{"formula": "am-InGaZnO4", "case": "O atom (bonded to 1 In, 1 Ga and 1 Zn; 3.04 Å from the defect) at an O vacancy holding one H (charge +1; as H on metal; the missing O was bonded to 1 In and 3 Zn; nearest metals Zn at 1.8 Å, Zn at 2.0 Å, In at 2.2 Å, Zn at 2.6 Å and Ga at 3.3 Å)", "xc": "HSE06 on r²SCAN geometries", "remark": "such values missed their lab check; a learned potential made the glass", "¹⁷O quadrupole coupling constant (C_Q) [MHz]": 4.91}